With RPBE, we obtain for transgranular (lattice) diffusion of P in fcc Cu (remark: the same calculation in r2SCAN missed its lab check) a migration barrier of the pair of substitutional P and a vacancy on Cu sites of 0.51 eV and a migration barrier of the P interstitial or interstitialcy of 0.55 eV.